DFT results

methylated amorphous SiO2 (a model of SiOCH), with 2.8 Si-CH3 and 1.4 OH per nm², reaction [CH2O3S]H* + RuO4 → [CH2O3S]ORuO2(OH)* at a full inhibitor layer of methanesulfonic acid (bound by MeSO3H + OH* → CH3SO3* + H2O; 0.7 per nm²), 1.45 nm² cell; ωB97M-V//r2SCAN+rVV10 (remark: not checked against measurements; an unconfirmed saddle; its electronic state is in doubt; one patch of a glass that a learned potential made; the slab may have a lower form); saddle-point energy relative to the isolated reactants 1.21 eV; reaction barrier from the adsorbed state 1.67 eV
third intermediate in the aqueous cleavage of the B-N bond of B(NH2)(OH)-NHB(NH2)2 (a cluster model of boron nitride) by HF2⁻, 3 further explicit waters, etchant at 1 mol/L, associative path; at this point: adduct; B3LYP-D4/C-PCM; B–N distance to the leaving group 1.642 Å; internuclear separation R(B–F) of the new bond 1.450 Å; angle between the newly bound group and the leaving group at the reaction center 103 degrees
gaseous WH6, name: tungsten hexahydride; ωB97M-V//ωB97X-D3(BJ) (remark: not checked against measurements); vertical IE 10.84 eV; adiabatic IE with rearrangement upon ionization 8.60 eV; EA_vert 0.90 eV; AEA 1.58 eV; anion VDE 2.56 eV
amorphous InGaZnO4 (cooled at 270 K/ps), O atom (bonded to 1 In and 2 Ga; to 1 In, 2 Ga and 1 Zn without the defect; 3.03 Å from the defect) at an O vacancy (charge 0; the missing O was bonded to 2 In and 1 Ga; nearest metals Ga at 1.6 Å, In at 1.7 Å, In at 2.5 Å, In at 3.5 Å and In at 3.5 Å); LAK on r2SCAN geometries (remark: such values missed their lab check; a learned potential made the glass); ¹⁷O quadrupolar coupling constant C_Q 2.70 MHz
monoclinic HfO2 (P21/c), interstitial H next to interstitial N, charge -1, spin 1/2, about C1 symmetry, nucleus: O with 1 N at 2.06 Å, 3 Hf at 2.09 to 2.15 Å and 1 H at 2.26 Å, 2.06 Å from the atom with the most spin; DFT-HSE06 (remark: this charge is never the stable one); ¹⁷O HFC principal value A_ii (lowest in magnitude) 0.17 MHz; intermediate-magnitude principal value of the ¹⁷O hyperfine tensor 0.54 MHz; largest-magnitude principal value of the ¹⁷O hyperfine tensor -174 MHz; core spin-polarisation contribution to A_iso(¹⁷O) 50.4 MHz
hexagonal vanadium(III) nitride (VN) (P6̄m2), one H atom captured by the N monovacancy, 6 V and 8 N around the H atom, energy to form the vacancy counted, H₂ gas as the H source, removed N placed in a pure N reservoir; r2SCAN+rVV10 on rescaled r2SCAN geometries (remark: not checked against measurements); dissolution energy neglecting zero-point vibrations 3.97 eV; ZPE-corrected solution energy (ZPE from r2SCAN) 4.00 eV
tetragonal copper dialuminide (CuAl₂) (I4/mcm), vacancy-assisted indium migration, substitutional on the Al site, paired with V_Al; PBEsol on r2SCAN geometries (remark: the same calculation in r2SCAN missed its lab check); diffusion activation energy at constant vacancy concentration 0.51 eV
dissociation of Si₂F₆ into SiF₃SiF₂ and F in the gas phase, parent molecule: hexafluorodisilane; CCSD(T)//ωB97X-D3(BJ) (remark: not checked against measurements); bond dissociation energy (BDE) at 0 K 6.91 eV
polar orthorhombic (Pca21) HfO2 with Gd on 6.25% of the cation sites and compensating vacancies on 1.56% of the O sites, (111) film at -2% biaxial strain, one quasi-random Hf30Gd2O63 cell, single domain, axis 1 the long one and 3 along the polarization as counted from fluorite; DFT-r2SCAN (remark: not checked against measurements); elastic modulus C11 410 GPa; elastic modulus C22 407 GPa; elastic modulus C33 403 GPa; elastic modulus C23 140 GPa; elastic modulus C13 135 GPa; elastic modulus C12 170 GPa
reaction Ni(acac)2(g) + 4 SiH3Cl(g) → NiSi2(s) + 2 SiCl2(g) + 3 C2H2(g) + 4 CO(g) + 10 H2(g), acac: acetylacetonate; rev-vdW-DF2 (remark: this method missed its lab check, putting depositions too far uphill); electronic reaction energy ΔE_r 14.56 eV; reaction free energy at 200 °C with each gas at 1 bar 3.65 eV; reaction free energy at 300 °C with each gas at 1 bar 1.73 eV; reaction free energy at 400 °C with each gas at 1 bar -0.21 eV
SiF₂ adspecies on the Si termination of C54 TiSi₂(111); RPBE//rev-vdW-DF2 (remark: the same calculation in rev-vdW-DF2 missed its lab check); adsorption energy, with more negative values meaning stronger binding -1.22 eV; formation energy taking HF(g), SiH₄(g) and H₂(g) as reference states -2.10 eV
nitrogen vacancy point defect sitting on the 180° wall between polar domains, wall plane (213̄0), in AlN with the wurtzite (B4) structure, inversion domain boundary (IDB*) stepping via migration of its kinks, kink spacing 2½ cells, +2% biaxial strain normal to the polar axis, q = +1, 82 Å² of wall per defect; PBEsol on r2SCAN+rVV10 geometries (remark: not checked against measurements; uncorrected for its images' field, which can attract the wall); energy barrier for the DW to step through the point defect, easy direction of motion 0.432 eV; activation energy for the domain wall to step through the defect (harder direction) 0.432 eV; overall activation energy for the domain wall to cross the defect, easier direction 0.924 eV; ΔE_barrier for the DW to pass the defect, overall, harder direction 0.948 eV
tetragonal (P42/nmc) ZrO2 with Y on 6.25% of the cation sites and compensating vacancies on 1.56% of the O sites, clamped to the polar phase's (001) plane at 0% biaxial strain, in its own lowest orientation, one quasi-random Zr30Y2O63 cell; r2SCAN+rVV10; effective coordination number (ECN) of Y 7.5; mean bond length of yttrium atoms 2.317 Å; effective coordination number (ECN) of Zr 6.4; mean bond length of zirconium atoms 2.150 Å; effective coordination number (ECN) of O 3.3; mean bond length of oxygen atoms 2.158 Å
Zn substituting for Al at the Σ5 (310)[001] symmetric tilt grain boundary in CsCl-type RuAl, one solute atom per 0.84 nm²; RPBE (remark: not checked against measurements); Rice-Wang change in cleavage work per impurity atom (negative when embrittling), impurity at its minimum-energy site on either cleaved surface -0.19 eV
cubic gallium monophosphide (GaP) (F4̄3m), Zn_Ga at the (111) intrinsic stacking fault, q = -1, with respect to the same defect in the bulk on the polar fault's low-energy side; HSE06 on r2SCAN geometries (VASP) (remark: not checked against measurements; uncertain by about 0.005 eV from the potential step across the fault); E_seg (hexagonal stacking, 0.4 Å from the fault midplane toward the cation face) 0.002 eV; site energy E_site in hexagonal (ABA) stacking at a distance of 2.8 Å from the central plane of the fault in the anion-face direction -0.004 eV
bond scission of adsorbed N₂O that gives NO* and N* on ruthenium (0001); r2SCAN+rVV10//rev-vdW-DF2 (remark: not checked against measurements); reaction energy E_rxn, non-interacting separate adsorbates -2.24 eV
aqueous conversion of [In(C2H4NO2)(H2O)4]²⁺ (octahedral, singlet, ligand bound by 1 amine N and 1 carboxyl O) to [In(C2H5NO2)(OH)(H2O)4]²⁺ (octahedral, singlet, ligand bound by 1 carboxyl O, protonated at amine N), balanced by liquid water; ligand, in any protonation state: glycinate; ωB97M-V/SMD//B3LYP-D4 with no outer waters (remark: not checked against measurements); standard Gibbs energy difference (products − reactants) at 25 °C 16.0 kJ/mol
tetragonal BaHg₂Tl₂ (P4₂/mnm), r²SCAN geometry; HSE06 + Boltzmann transport with a constant mean free path (remark: the same calculation in r2SCAN missed its lab check; the mean Hall coefficient's sign depends on the scattering that is assumed); ordinary low-field Hall coefficient R_H for B ∥ a at 295 K (negative for electrons) -6.18 ×10⁻¹⁰ m³/C; low-field ordinary Hall coeff. (295 K, B ∥ c, n-type negative) 9.44 ×10⁻¹⁰ m³/C; ordinary ⟨R_H⟩ (295 K, B → 0, orientation average) -0.970 ×10⁻¹⁰ m³/C
fcc Ir Σ9 (221)[11̄0] symmetrical tilt grain boundary containing P, at interstitial sites, 2.25 atoms nm⁻² of solute; r2SCAN + Landauer transport (remark: this method missed its lab check on pure metals' clean boundaries; may not be converged); solute contribution to the specific grain boundary resistance 0.064 fΩ m²; AR 0.698 fΩ m²; average electron reflection coefficient 57.8 %; Landauer conductance per unit cross-sectional area 0.8276 ×10¹⁵ S/m²
Σ37 (750)[001] symmetric tilt grain boundary in fcc Cu; DFT-PBEsol (remark: the same calculation in r2SCAN missed its lab check); excess energy of the grain boundary per unit area 0.809 J/m²
Rh(cod)Cp adsorbed on Rh(111), cod: 1,5-cyclooctadiene; r2SCAN+rVV10//rev-vdW-DF2 (remark: the same calculation in rev-vdW-DF2 missed its lab check on binding energies; the slab's lower magnetic state isn't used); G_ads (harmonic), 10 Pa, 200 °C -0.58 eV; G_ads (harmonic), 10 Pa, 300 °C -0.30 eV; G_ads (harmonic), 10 Pa, 400 °C -0.02 eV
cubic aluminum monophosphide (AlP) (F4̄3m), Sc_Al at the (111) intrinsic stacking fault, in the q = 0 charge state; r2SCAN (VASP); defect relaxation volume away from the fault, in the bulk-like region 10.5 Å3
free-standing (011) slab of polar orthorhombic (Pca21) Hf₀.₅Zr₀.₅O₂ with 8 cation layers, polar axis c, Hf and Zr in alternate planes, with 1 × (3 O replaced by 2 N) on each face per 37 Å² cell; one-shot HSE06 on r2SCAN+rVV10 orbitals and geometries (remark: not checked against measurements; includes the effect of the field from its faces' net charge; rough, as the bare film leaves this phase); reaction energy per 3 O replaced by 2 N in the bare film, consuming NH₃ and releasing H₂O (negative if favorable) 4.558 eV
oxygen-doped wurtzite AlN (6.25% of the anion sites) with 2.08% compensating cation vacancies, (0001)-oriented layer strained 0% along both in-plane axes, Al₄₇N₄₅O₃ cell; DFT (LDA) (remark: not checked against measurements); v_L along c at constant D 10.74 km/s